{"formula": "Pd3Al", "sg": "I4/mcm", "xc": "EAM (force field)", "remark": "doubtful", "arithmetic mean of the Voigt and Reuss shear moduli [GPa]": 43.31, "VRH-averaged elastic modulus E [GPa]": 118.7, "elastic stiffness constant C11 [GPa]": 188.7, "elastic stiffness constant C12 [GPa]": 135.0, "elastic stiffness constant C44 [GPa]": 59.72, "VRH Poisson's ratio": 0.371}
{"formula": "Rb2HOCl", "sg": "P21/m", "xc": "SevenNet-0 (machine-learned potential)", "arithmetic mean of the Voigt and Reuss shear moduli [GPa]": 6.01, "VRH-averaged elastic modulus E [GPa]": 15.82, "Γ-point frequency of the computational cell's topmost phonon branch [cm⁻¹]": 3712, "VRH Poisson's ratio": 0.315, "longitudinal acoustic velocity (polycrystalline average) [km s⁻¹]": 2.777, "shear sound speed (polycrystalline) [km s⁻¹]": 1.442}
{"formula": "AlHg2CuS4", "sg": "I-42m", "xc": "PET-OMat-S+D3(BJ) (machine-learned potential)", "arithmetic mean of the Voigt and Reuss shear moduli [GPa]": 22.06, "VRH-averaged elastic modulus E [GPa]": 59.91, "elastic stiffness constant C11 [GPa]": 87.79, "elastic stiffness constant C12 [GPa]": 58.76, "elastic stiffness constant C13 [GPa]": 62.05, "elastic stiffness constant C33 [GPa]": 92.04}
{"formula": "ZnHg4S3Se2", "sg": "R3m", "xc": "Stillinger-Weber (force field)", "arithmetic mean of the Voigt and Reuss shear moduli [GPa]": 24.61, "VRH-averaged elastic modulus E [GPa]": 65.66, "elastic stiffness constant C11 [GPa]": 102.6, "elastic stiffness constant C12 [GPa]": 49.88, "elastic stiffness constant C13 [GPa]": 46.05, "elastic stiffness constant C33 [GPa]": 105.2}